DFT results

* α-cristobalite SiO₂ (101) with silanol number αOH = 4.9 nm⁻² (single silanols), surface O atom (bonded to Si, and to Hf of the adsorbate; 0.1 Å above the adsorbate-free surface's top heavy atom) beside the adsorbed product of the step O-Hf(MeCp)2(OMe)* + NH3 → O-Hf(MeCp)2(NH2)* + MeOH (earlier: Hf(MeCp)2Me(OMe) binds at O-H and loses Me as CH4), θ = 0.61 nm⁻²: r2SCAN+rVV10 (remark: the product may have lower forms) bond length O-Si 1.59 Å, bond length O-Hf (to the adsorbate) 2.00 Å
* Si(100)-(2×1), with one OH and one H on each dimer, and every OH on the same side of the row, surface O atom (bonded to Si, and to Hf of the adsorbate; level with the adsorbate-free surface's top heavy atom; one of 2 alike) beside the adsorbed product of the step O-H* + O-Hf(NEtMe)3* → (O)2Hf(NEtMe)2* + HNEtMe (earlier: Hf(NEtMe)4 binds at O-H and loses NEtMe as HNEtMe), coverage 0.85 per nm²: r2SCAN+rVV10 (remark: the product may have lower forms) bond length O-Si 1.64 Å, bond length O-Hf (to the adsorbate) 1.97 Å
* beta-Si3N4 (P63/m), interstitial O next to interstitial O, charge -1, C1 symmetry: RPBE at r2SCAN's lattice bond length O-Si (the shortest at the defect) 1.608 Å, mean distance from O to 2 Si neighbours (for the defect's O with the longer distance to its nearest Si) 1.681 Å, bond length N-N (at the defect) 1.373 Å
* bare C54-phase TiSi₂(001), O atom (bonded to Si and Ti of the surface) of reacted N2O (split into N2 (on Ti) and O (on Si and Ti)), θ = 0.64 nm⁻²: r2SCAN+rVV10 (remark: the thin slab distorts; the surface is metastable, as it has a lower form; other products may be lower) bond length O-Si (to the surface) 1.67 Å, bond length O-Ti (to the surface) 1.88 Å, height above the adsorbate-free surface's top heavy atom 1.1 Å